Formula; Symmetry; Theory; Result
Li3TeF; Pm-3m; HSE06; calculated energy band gap 3.58 eV
U4P5S3; I4mm; r2SCAN; formation energy from the elements -1.37 eV/atom
KMg4P3; R-3m; r2SCAN; formation energy from the elements -0.79 eV/atom
MnPS4; C2/m; r2SCAN+rVV10; formation energy from the elements -0.54 eV/atom